Calculated properties

The (001) surface of Li4NH [I41/a] (12.3 Å film) was studied in DFT-r2SCAN, where its calculated band gap equals 1.21 eV. Within PBE+D3(BJ), a sheet of TaIrS4 [Pmn21] (1 layer) is found to have a formation energy of -0.79 eV/atom.